α-cristobalite SiO2(101) slab with single (Q3) silanols at a coverage of 4.9 nm⁻², C atom (in a molecule with no bond to the surface; bonded to 2 H, C and S) of intact adsorbed BuSH, surface coverage 0.61 nm⁻² by PBEsol ΔSCF on r²SCAN+rVV10 geometries (remark: its lab check passed, but had no case like this) → C 1s core-electron binding energy (CEBE) from the adsorbate-free substrate's vacuum level on a scale anchored to one measured line 290.99 eV